First-principles data

According to DFT (r2SCAN), RhPt2Zn4 in No. 139 (remark: doubtful) has an electronic DOS in a window of about ±0.2 eV centered on the Fermi energy of 0.307 states/eV per atom.

According to HISS, PdPtSb2 in No. 164 has an electronic DOS in a window of about ±0.2 eV centered on the Fermi energy of 0.379 states/eV per atom.

At the DFT (PBEsol) level, MgAuPtAl in No. 216 (on the lattice of MgRhPtAl) shows an electronic DOS in a window of about ±0.2 eV centered on the Fermi energy of 0.265 states/eV per atom, an avg. Fermi velocity vF of 11.92 10⁵ m/s, an intraband plasma frequency ωp (isotropic average) of 8.487 eV and a (ρλ)_avg over directions of 8.292 10⁻¹⁶ Ω m².

According to DFT-LDA, HfLi2 in No. 191 has an electronic DOS in a window of about ±0.2 eV centered on the Fermi energy of 0.647 states/eV per atom and an avg. Fermi velocity vF of 3.904 10⁵ m/s.

At the MS-B86bl level, HfFeIrZn in No. 216 (on the lattice of TiFeIrZn) shows an electronic DOS in a window of about ±0.2 eV centered on the Fermi energy of 0.914 states/eV per atom, an avg. Fermi velocity vF of 2.728 10⁵ m/s, a near-EF spin polarization of -56.39 % and a highest spin moment of any atom of 0.663 μB.

At the AM05 level, Zr2AuAl3 in No. 166 shows an electronic DOS in a window of about ±0.2 eV centered on the Fermi energy of 0.715 states/eV per atom.

At the hybrid DFT (HSE06) level, Cu3Si in No. 194 shows an electronic DOS in a window of about ±0.2 eV centered on the Fermi energy of 0.255 states/eV per atom and an energy relative to the I4/mmm phase of -11.87 meV per atom.

According to AM05, Zr2VIn3 in R-3m has an electronic DOS in a window of about ±0.2 eV centered on the Fermi energy of 0.843 states/eV per atom, a near-EF spin polarization of -2.40 % and a highest spin moment of any atom of 0.869 μB.

At the hybrid DFT (HSE06) level, Ta2P3 in No. 187 (on the lattice of Mo2P3) shows an electronic DOS in a window of about ±0.2 eV centered on the Fermi energy of 0.371 states/eV per atom.

According to r²SCAN+SOC, La2Ga3Ge in Pmm2 has an electronic DOS in a window of about ±0.2 eV centered on the Fermi energy of 0.354 states/eV per atom.

At the LDA (VWN) level, Hf3MoC2Si2 in No. 156 shows an electronic DOS in a window of about ±0.2 eV centered on the Fermi energy of 0.338 states/eV per atom.

According to OFR2, Pd2In in No. 227 (on the lattice of Ni2In) has an electronic DOS in a window of about ±0.2 eV centered on the Fermi energy of 0.591 states/eV per atom.

According to DFT (PBEsol), AuCu2In in P4/mmm has an electronic DOS in a window of about ±0.2 eV centered on the Fermi energy of 0.280 states/eV per atom, a Hill shear modulus of 37.63 GPa, a VRH Young's modulus of 103.5 GPa, a single-crystal elastic constant C11 of 185.3 GPa, a single-crystal elastic constant C12 of 109.2 GPa and a single-crystal elastic constant C13 of 126.9 GPa.

According to DFT (r2SCAN), Sc4AsTe3 in Cmmm has an electronic DOS in a window of about ±0.2 eV centered on the Fermi energy of 0.560 states/eV per atom, a Hill shear modulus of 41.23 GPa, a VRH Young's modulus of 103.5 GPa, a Poisson's ratio νH in the Hill approximation of 0.256, an isotropic aggregate VP of 4.812 km s⁻¹ and a polycrystalline shear wave velocity of 2.757 km s⁻¹.

At the hybrid DFT (HSE06) level, BaMgAl in No. 139 (-2% uniaxial strain along [110]) shows an electronic DOS in a window of about ±0.2 eV centered on the Fermi energy of 0.552 states/eV per atom, an E_strained − E_unstrained of 1.676 meV per atom and a σ_uniaxial (tensile > 0) of -0.914 GPa.

According to hybrid DFT (HSE06), Al4GaN4As in No. 44 has an electronic DOS in a window of about ±0.2 eV centered on the Fermi energy of 0.085 states/eV per atom.

At the DFT-LDA level, Zr2InN in R-3m shows an electronic DOS in a window of about ±0.2 eV centered on the Fermi energy of 0.435 states/eV per atom and an avg. Fermi velocity vF of 3.673 10⁵ m/s.

At the DFT-LDA level, SrNi2In2 in No. 139 shows an electronic DOS in a window of about ±0.2 eV centered on the Fermi energy of 0.680 states/eV per atom.

At the DFT (PBEsol) level, ZrMn2 in No. 139 shows an electronic DOS in a window of about ±0.2 eV centered on the Fermi energy of 1.116 states/eV per atom and an avg. Fermi velocity vF of 3.110 10⁵ m/s.

At the DFT (r2SCAN) level, YPt5 in F-43m (on the lattice of YAu5) shows an electronic DOS in a window of about ±0.2 eV centered on the Fermi energy of 0.955 states/eV per atom.

According to rev-vdW-DF2, WTi3 in Cmmm has an electronic DOS in a window of about ±0.2 eV centered on the Fermi energy of 1.881 states/eV per atom and an avg. Fermi velocity vF of 2.342 10⁵ m/s.

According to r²SCAN+SOC, VIr2Rh in P4/mmm (+1% biaxial strain in the (110) plane) has an electronic DOS in a window of about ±0.2 eV centered on the Fermi energy of 0.507 states/eV per atom, an avg. Fermi velocity vF of 4.943 10⁵ m/s, an E_strained − E_unstrained of 5.870 meV per atom and a mean in-plane stress σ∥ (positive = tensile) of 6.733 GPa.

At the DFT (PBEsol) level, LaScGa2 in No. 123 (-0.5% uniaxial strain along [001]) shows an electronic DOS in a window of about ±0.2 eV centered on the Fermi energy of 0.596 states/eV per atom, an avg. Fermi velocity vF of 3.737 10⁵ m/s, an E_strained − E_unstrained of 0.163 meV per atom and a σ_uniaxial (tensile > 0) of -0.432 GPa.

At the OFR2 level, NbRh2Cu in No. 123 shows an electronic DOS in a window of about ±0.2 eV centered on the Fermi energy of 0.248 states/eV per atom and an avg. Fermi velocity vF of 4.927 10⁵ m/s.

At the hybrid DFT (HSE06) level, BaMg4Ga2Pb in No. 123 shows an electronic DOS in a window of about ±0.2 eV centered on the Fermi energy of 0.311 states/eV per atom, a Hill shear modulus of 28.05 GPa, a VRH Young's modulus of 67.98 GPa, a single-crystal elastic constant C11 of 72.54 GPa, a single-crystal elastic constant C12 of 21.04 GPa and a single-crystal elastic constant C13 of 23.43 GPa.

According to hybrid DFT (HSE06), Sc2SiTe in R3m has an electronic DOS in a window of about ±0.2 eV centered on the Fermi energy of 0.141 states/eV per atom.

According to DFT (r2SCAN), Hf3InB in Pm-3m has an electronic DOS in a window of about ±0.2 eV centered on the Fermi energy of 0.451 states/eV per atom, an intraband plasma frequency ωp (isotropic average) of 3.675 eV and a (ρλ)_avg over directions of 17.13 10⁻¹⁶ Ω m².

At the revTPSS level, SnCoGe in No. 216 shows an electronic DOS in a window of about ±0.2 eV centered on the Fermi energy of 0.512 states/eV per atom and an avg. Fermi velocity vF of 5.847 10⁵ m/s.

At the DFT (PBEsol) level, Cu2NiPt in No. 123 (on the lattice of Cu2NiCo) (remark: doubtful: the average over energy may be far from the value at the Fermi level itself, and can even change the other way) shows an electronic DOS in a window of about ±0.2 eV centered on the Fermi energy of 1.049 states/eV per atom.

According to DFT (r2SCAN), TaRu2Al3 in P4mm has an electronic DOS in a window of about ±0.2 eV centered on the Fermi energy of 0.330 states/eV per atom, an intraband plasma frequency ωp (isotropic average) of 2.896 eV, an intraband plasma energy for polarisation parallel to the basal plane of 3.265 eV, a c-axis unscreened plasma energy of 1.960 eV, a (ρλ)_avg over directions of 22.79 10⁻¹⁶ Ω m² and a basal-plane resistivity scaling figure of merit (ρ0λ) of 18.18 10⁻¹⁶ Ω m².

According to hybrid DFT (HSE06), TaNbCo6 in No. 225 (+3% biaxial strain in the (110) plane, other dimensions held) has an electronic DOS in a window of about ±0.2 eV centered on the Fermi energy of 0.387 states/eV per atom, an E_strained − E_unstrained of 39.49 meV per atom and a mean in-plane stress σ∥ (positive = tensile) of 17.02 GPa.

At the DFT (PBEsol) level, Nb2Cr3Mo in R-3m (+1% biaxial strain in the (0001) plane) shows an electronic DOS in a window of about ±0.2 eV centered on the Fermi energy of 1.243 states/eV per atom, an E_strained − E_unstrained of 2.432 meV per atom and a mean in-plane stress σ∥ (positive = tensile) of 2.574 GPa.